First-principles data

## Cs2SnBr3I3 in Fmm2, shear strain of +1.5% between the [001] and [010] directions
DFT-PBE results
calculated E_gap: 0.32 eV
expt.: unstrained Cs2SnBr3I3 (cubic, Fm-3m): band gap = 1.43 eV

## ZrTiTe4, 2D sheet, biaxially strained in plane by +3%
PET-OMat-S (machine-learned potential) results
strain energy: 12.19 meV atom⁻¹
avg. in-plane σ_2D (tension > 0): 1.417 N/m

## Li8SnO6 in R-3
DFT-PBEsol results
calculated E_gap: 4.04 eV

## RuPt in P4/mmm, -0.8% biaxial strain in the (001) plane
DFT-r2SCAN results
calculated E_gap: 0.00 eV

## VTe2, 2D sheet
MACE-MPA-0 (machine-learned potential) results
remark: without LO-TO splitting
highest phonon wavenumber at q = 0 (without LO–TO splitting): 248 cm-1

## thenardite (Na2SO4) in Fddd, +3% biaxial strain in the (001) plane
PET-OMAD-S (machine-learned potential) results
strain energy: 5.439 meV atom⁻¹
avg. in-plane stress (+ = tension): 2.059 GPa

## Cu4ClI3 in Cm, +3.6% shear strain between [001] and [010]
DFT-PBE results
electron effective mass: 0.16 mₑ

## Li2VSe2 in P-4m2
DFT-PBE results
heat of formation: -0.82 eV atom⁻¹

## Ge3Si in R3m, (10-10)-plane biaxial strain: -2%
PET-OMAD-S (machine-learned potential) results
strain energy: 8.169 meV atom⁻¹
avg. in-plane stress (+ = tension): -3.034 GPa

## SiGe9 in Imm2, (100)-plane biaxial strain: -0.5%
DFT-PBEsol results
cell length a: 4.019 Å
unit-cell edge length b: 19.91 Å
lattice parameter c: 5.621 Å
density ρ: 5.035 g/cm³
mean distance to the closest neighbouring atom: 2.432 Å
min. Si–1NN distance: 2.400 Å

## CsF in F-43m
PET-OMat-S+D3(BJ) (machine-learned potential) results
bulk elastic modulus: 16 GPa
expt.: CsF (Fm-3m): bulk modulus = 25 GPa

## SnSi5 in P2_1/m
DFT-r2SCAN results
cell volume per atom: 22.2 A^3/atom

## InSe in Pnnm
HSE06@PBE results
calculated E_gap: 1.43 eV
expt.: InSe (phase not stated): band gap = 1.3 eV (298 K, direct, bulk)

## 10H-ZnS
DFT-PBE results
electron effective mass: 0.17 mₑ
expt.: ZnS (phase not stated): electron mass = 0.28 m_e (300 K)

## V4C in Pm-3m
DFT-PBEsol results
cell volume per atom: 12.1 A^3/atom

## ZrTiN2 in R-3m
DFT-PBE results
density ρ: 6.383 g/cm³
mean distance to the closest neighbouring atom: 2.192 Å
cell length a: 3.138 Å
lattice parameter c: 15.29 Å
average nearest-neighbor distance at the 6-coordinate Ti site: 2.168 Å

## PbSnSe2 in R-3m, with the lattice vectors of PbSnS2
DFT-PBEsol results
G_Hill: 37.29 GPa
VRH Young's modulus: 97.40 GPa
C11: 133.5 GPa
C12: 44.08 GPa
C13: 73.12 GPa
C33: 105.4 GPa

## TaNbSe8 in P422
DFT-PBE results
bulk elastic modulus: 48 GPa

## SrYCoO4 in Cmmm, ordered Amm2 structure with 67% unlike-atom pairs
vdW-DF-cx results
calculated E_gap: 0.00 eV

## Cs3LuF3Br3 in R3m, at 1 GPa
HSE06@PBE results
calculated smallest valence-to-conduction band gap at the same k-point: 5.451 eV

## BaSrZr2O6 in Cmmm
DFT-PBE results
heat of formation: -3.28 eV atom⁻¹

## HfSiTe in P4/nmm
PBE+D3(BJ) results
remark: doubtful
density of states at the Fermi energy: 0.102 states/eV per atom

## rock-salt RbF in Fm-3m
SevenNet-0 (machine-learned potential) results
heat of formation: -2.65 eV atom⁻¹
expt.: formation enthalpy = -557.7 kJ/mol (298 K)

## SC16 GaAs
PET-OMAD-S (machine-learned potential) results
heat of formation: -0.19 eV atom⁻¹
expt.: GaAs (F-43m): formation enthalpy = -17 kcal/mol (298 K)